We ran r²SCAN on Mg4NiPt2 in R-3m and found that its mean Mg Bader volume is 6.0 Å^3, its mean Ni Bader volume is 18.0 Å^3 and its mean Pt Bader volume is 38.1 Å^3.
When RuPd₄Pt₁₅ in P4/mmm, No. 123 is calculated with r²SCAN, the mean Ru Bader volume is 13.0 Å^3, the mean Pd Bader volume is 13.5 Å^3 and the mean Pt Bader volume is 15.7 Å^3.
When LaW9O28 in P6mm is calculated with r2SCAN+U, the mean La Bader volume is 17.6 Å^3, the mean W Bader volume is 9.2 Å^3 and the mean O Bader volume is 14.8 Å^3.
When La₃Si₃Cl₂ in C2/m, No. 12 is calculated with r2SCAN+rVV10, the mean La Bader volume is 22.9 Å^3, the mean Si Bader volume is 25.7 Å^3 and the mean Cl Bader volume is 28.1 Å^3.
When Mg₁₆GaAl₁₂ in R3m, No. 160 is calculated with r²SCAN, the mean Mg Bader volume is 8.2 Å^3, the mean Ga Bader volume is 26.4 Å^3 and the mean Al Bader volume is 34.3 Å^3.
When AcPd₂F₈ in Immm, No. 71 is calculated with r²SCAN, the mean Pd Bader volume is 13.2 Å^3, the mean Ac Bader volume is 20.7 Å^3 and the mean F Bader volume is 14.1 Å^3.
We ran r²SCAN on ScAlSi in Cmcm, No. 63 and found that its mean Sc Bader volume is 11.5 Å^3, its mean Al Bader volume is 11.9 Å^3 and its mean Si Bader volume is 28.1 Å^3.
We ran r²SCAN on LaCuO₃ in Pbcm, No. 57 and found that its mean La Bader volume is 17.8 Å^3, its mean Cu Bader volume is 11.6 Å^3 and its mean O Bader volume is 13.4 Å^3.
We ran r²SCAN on TaAuZn in P4/nmm, No. 129 and found that its mean Ta Bader volume is 16.6 Å^3, its mean Au Bader volume is 19.5 Å^3 and its mean Zn Bader volume is 13.0 Å^3.
When Cu2O3 in Ia-3 is calculated with r²SCAN, the mean Cu Bader volume is 8.2 Å^3 and the mean O Bader volume is 10.8 Å^3.
When GdCuAs2 in P4/nmm is calculated with r²SCAN, the mean Gd Bader volume is 17.0 Å^3, the mean Cu Bader volume is 12.9 Å^3 and the mean As Bader volume is 23.1 Å^3.
We ran r²SCAN on AgCuSe in Cmcm, No. 63 and found that its mean Ag Bader volume is 21.6 Å^3, its mean Cu Bader volume is 14.5 Å^3 and its mean Se Bader volume is 24.0 Å^3.
We ran r²SCAN on Ti₂FeB₂ in Cmmm, No. 65 and found that its mean Ti Bader volume is 8.9 Å^3, its mean Fe Bader volume is 15.0 Å^3 and its mean B Bader volume is 9.7 Å^3.
We ran r2SCAN+rVV10 on C₁₆H₁₆N₂O₅S in P1̄, No. 2 and found that its mean C Bader volume is 9.5 Å^3, its mean H Bader volume is 5.9 Å^3, its mean O Bader volume is 17.6 Å^3, its mean N Bader volume is 14.9 Å^3 and its mean S Bader volume is 5.8 Å^3.
When Cs8I4Br3 in C2/m is calculated with r2SCAN+rVV10, the mean Cs Bader volume is 45.7 Å^3, the mean I Bader volume is 62.8 Å^3 and the mean Br Bader volume is 52.3 Å^3.
We ran r²SCAN on SrMg₅Sn₃ in Cmcm, No. 63 and found that its mean Sr Bader volume is 24.1 Å^3, its mean Mg Bader volume is 8.2 Å^3 and its mean Sn Bader volume is 59.8 Å^3.
When In₆I₃BrCl₂ in C2/m, No. 12 is calculated with r2SCAN+rVV10, the mean In Bader volume is 29.2 Å^3, the mean I Bader volume is 45.9 Å^3, the mean Br Bader volume is 35.3 Å^3 and the mean Cl Bader volume is 30.3 Å^3.
We ran r²SCAN on SrGd2PtO5 in P4/mbm and found that its mean Sr Bader volume is 17.3 Å^3, its mean Gd Bader volume is 13.6 Å^3, its mean Pt Bader volume is 18.6 Å^3 and its mean O Bader volume is 12.5 Å^3.
When ZrRu₂ in P6₃/mmc, No. 194 is calculated with r²SCAN, the mean Zr Bader volume is 13.7 Å^3 and the mean Ru Bader volume is 17.7 Å^3.
When Na₂Al₂Si₃O₁₀·2H₂O in Fdd2, No. 43 is calculated with r²SCAN, the mean Na Bader volume is 8.7 Å^3, the mean Al Bader volume is 3.5 Å^3, the mean H Bader volume is 2.2 Å^3, the mean Si Bader volume is 2.7 Å^3 and the mean O Bader volume is 18.6 Å^3.
When Mg3Ag4In in R-3m is calculated with r²SCAN, the mean Mg Bader volume is 6.3 Å^3, the mean Ag Bader volume is 26.7 Å^3 and the mean In Bader volume is 21.2 Å^3.
We ran r²SCAN on La₃MnGaS₇ in P6₃, No. 173 and found that its mean La Bader volume is 20.9 Å^3, its mean Mn Bader volume is 10.9 Å^3, its mean Ga Bader volume is 11.8 Å^3 and its mean S Bader volume is 27.4 Å^3.
When LaMg₈Ag₄ in I4/mmm, No. 139 is calculated with r²SCAN, the mean La Bader volume is 27.8 Å^3, the mean Mg Bader volume is 10.8 Å^3 and the mean Ag Bader volume is 39.5 Å^3.
When LiAc₂NpS₆ in P2₁/c, No. 14 is calculated with r²SCAN, the mean Li Bader volume is 3.7 Å^3, the mean Ac Bader volume is 24.5 Å^3, the mean Np Bader volume is 17.5 Å^3 and the mean S Bader volume is 29.5 Å^3.
When La3Ir2Pd2Si4 in Immm is calculated with r²SCAN, the mean La Bader volume is 20.9 Å^3, the mean Ir Bader volume is 21.9 Å^3, the mean Pd Bader volume is 23.1 Å^3 and the mean Si Bader volume is 16.7 Å^3.
We ran r²SCAN on half-Heusler TiFeSb and found that its mean Ti Bader volume is 11.8 Å^3, its mean Fe Bader volume is 15.6 Å^3 and its mean Sb Bader volume is 26.6 Å^3.
We ran r²SCAN on Mg₄NiAg in P4/mmm, No. 123 and found that its mean Mg Bader volume is 8.4 Å^3, its mean Ni Bader volume is 37.0 Å^3 and its mean Ag Bader volume is 36.6 Å^3.
We ran r²SCAN on Na₂CeAg₂S₄ in C2/m, No. 12 and found that its mean Na Bader volume is 10.3 Å^3, its mean Ag Bader volume is 20.3 Å^3, its mean Ce Bader volume is 18.2 Å^3 and its mean S Bader volume is 30.6 Å^3.
We ran r²SCAN on ordered Na₀.₅Li₁.₅Ge in Pnma, No. 62 and found that its mean Na Bader volume is 10.4 Å^3, its mean Li Bader volume is 3.9 Å^3 and its mean Ge Bader volume is 43.3 Å^3.
We ran r2SCAN+rVV10 on C₁₅H₁₉ClO₃ in P1̄, No. 2 and found that its mean C Bader volume is 9.1 Å^3, its mean H Bader volume is 6.7 Å^3, its mean O Bader volume is 16.3 Å^3 and its mean Cl Bader volume is 30.1 Å^3.
When Y₂MnGa₆ in Fm3̄m, No. 225 is calculated with r²SCAN, the mean Y Bader volume is 16.0 Å^3, the mean Mn Bader volume is 13.7 Å^3 and the mean Ga Bader volume is 20.0 Å^3.
We ran r²SCAN on Y3CS2 in C2/m and found that its mean Y Bader volume is 14.6 Å^3, its mean C Bader volume is 21.4 Å^3 and its mean S Bader volume is 26.6 Å^3.